According to PBEsol, Eu2STe in P4/mmm (+2% uniaxial strain along [100]) has a mean Fermi velocity of 0.559 10⁵ m/s, a spin polarisation near the Fermi level of 94.91 %, a largest spin moment on one atom of 6.585 μB, an energy relative to the unstrained cell of 2.058 meV/atom and a uniaxial stress, positive in tension of 1.268 GPa.
At the PBEsol level, Ni₃Mg in I4/mmm shows a mean Fermi velocity of 1.741 10⁵ m/s, a spin polarisation near the Fermi level of -54.94 % and a largest spin moment on one atom of 0.422 μB.
According to LDA, Ti₃Sn in Pm3̄m (biaxial ε_∥ = -1.6%, (001) plane) has a mean Fermi velocity of 1.989 10⁵ m/s, an energy relative to the unstrained cell of 0.802 meV/atom and a mean in-plane stress, positive in tension of -0.567 GPa.
According to MS-B86bl, L12 Ni₃Sn (uniaxial strain ε = +2.4% along [001]) has a mean Fermi velocity of 1.504 10⁵ m/s, an energy relative to the unstrained cell of 3.536 meV/atom and a uniaxial stress, positive in tension of 4.326 GPa.
At the WC level, YbPt in Pm3̄m (biaxial ε_∥ = -1.2%, (111) plane) shows a mean Fermi velocity of 0.367 10⁵ m/s.
According to optPBE-vdW, Ru₂CuAl in P4/mmm (remark: doubtful) has a mean Fermi velocity of 3.647 10⁵ m/s.
According to r2SCAN, Fe2NiPd in P4/mmm (remark: doubtful) has a mean Fermi velocity of 5.014 10⁵ m/s.
According to LDA, NaCl-type ThS (remark: doubtful) has a mean Fermi velocity of 5.528 10⁵ m/s.
At the HSE03 level, RuIr₃ in Pm3̄m (remark: doubtful) shows a mean Fermi velocity of 8.059 10⁵ m/s.
At the r2SCAN level, Sr2PtZn in R3m (remark: doubtful) shows a mean Fermi velocity of 4.704 10⁵ m/s.
According to r2SCAN, TiFe₂Ga in Fm3̄m (remark: doubtful) has a mean Fermi velocity of 2.054 10⁵ m/s, a spin polarisation near the Fermi level of -59.72 % and a largest spin moment on one atom of 2.493 μB.
According to WC, Pd₃Cd in Pm3̄m (same cell size and shape as Pd₃In) (remark: doubtful) has a mean Fermi velocity of 3.353 10⁵ m/s.
At the LDA level, In2CuSn in Fm-3m (at 4 GPa) (remark: doubtful) shows a mean Fermi velocity of 8.213 10⁵ m/s.
At the r²SCAN+SOC level, Sr₂PtLi in R3m (remark: doubtful) shows a mean Fermi velocity of 4.255 10⁵ m/s.
At the TASK level, alpha-Ta₂C in P3̄m1 (biaxial ε_∥ = -1.5%, (112̄0) plane) (remark: doubtful) shows a mean Fermi velocity of 5.116 10⁵ m/s.
At the LDA (VWN) level, simple cubic Sn (remark: doubtful) shows a mean Fermi velocity of 13.16 10⁵ m/s.
At the PBEsol level, Co₃Ni in I4/mmm (pressurized to 2 GPa) shows a mean Fermi velocity of 3.077 10⁵ m/s, a spin polarisation near the Fermi level of -70.99 % and a largest spin moment on one atom of 1.735 μB.
At the PBEsol level, CsCl-type LaP (remark: doubtful) shows a mean Fermi velocity of 3.669 10⁵ m/s.
At the WC level, TaW2Cu in Fm-3m shows a mean Fermi velocity of 2.466 10⁵ m/s.
According to N12, LaBi in P4/mmm (remark: doubtful) has a mean Fermi velocity of 3.295 10⁵ m/s.
According to r2SCAN, MgPd₂Ag in Fm3̄m (remark: doubtful) has a mean Fermi velocity of 9.993 10⁵ m/s.
At the r²SCAN+rVV10 level, Ni₃Al in I4/mmm shows a mean Fermi velocity of 1.810 10⁵ m/s.
At the LDA level, Ni₂CuIn in P4/mmm (remark: doubtful) shows a mean Fermi velocity of 4.091 10⁵ m/s.
At the PBEsol level, Mn₂CoCd in F4̄3m (remark: not the ground state) shows a mean Fermi velocity of 1.456 10⁵ m/s and a largest spin moment on one atom of 3.253 μB.
At the TPSS level, TiMoRu₂ in P4/mmm shows a mean Fermi velocity of 4.320 10⁵ m/s.
According to HSE06, BiTe in Fm-3m (remark: doubtful) has a mean Fermi velocity of 13.27 10⁵ m/s.
At the LDA level, L12 PtCu₃ (biaxial ε_∥ = +1%, (110) plane) (remark: doubtful) shows a mean Fermi velocity of 5.183 10⁵ m/s.
According to HSE06, InBi in P6̄m2 (uniaxial strain ε = -2% along [0001]) has a mean Fermi velocity of 11.91 10⁵ m/s and a uniaxial stress, positive in tension of -2.225 GPa.
At the r2SCAN level, WCo₂Ni in P4/mmm shows a mean Fermi velocity of 2.478 10⁵ m/s, a shear modulus (Hill average) of 145.1 GPa, a Young's modulus (Hill average) of 373.5 GPa, an elastic constant C11 of 433.9 GPa, an elastic constant C12 of 207.6 GPa and an elastic constant C13 of 229.4 GPa.
According to PBEsol, VPd₃ in Pm3̄m (uniaxial strain ε = +3% along [001]) (remark: doubtful) has a mean Fermi velocity of 2.127 10⁵ m/s.
At the MS0 level, Cu₂AgSb in P4/mmm (remark: doubtful) shows a mean Fermi velocity of 9.943 10⁵ m/s.
According to r2SCAN, hcp Ru (remark: doubtful) has a mean Fermi velocity of 6.686 10⁵ m/s.